r²SCAN run on 3C-SiC, C_{i}, 3C polytype, charge 0, D2d symmetry, atom: the defect's C, with 1 C and 2 Si as neighbours (remark: the ground state's spin is unsure) finished: single-atom (Einstein) wavenumber (stiffest axis, with all other atoms held) = 1067 cm-1, single-atom (Einstein) wavenumber (middle axis, with all other atoms held) = 926 cm-1, single-atom (Einstein) wavenumber (softest axis, with all other atoms held) = 328 cm-1